Calculated properties

Crystal	Space group	Theory	Result
Sr2As3P3	Cm	OFR2	reflectivity at 589 nm 38.28 %; RI at 589 nm 4.022; extinction coefficient k at 589 nm 0.919; RI at 193 nm 1.535; extinction coefficient k at 193 nm 2.366
Sn4S7O	R3	r²SCAN	reflectivity at 589 nm 37.65 %; RI at 589 nm 3.487; RI at 193 nm 2.070; extinction coefficient k at 193 nm 2.326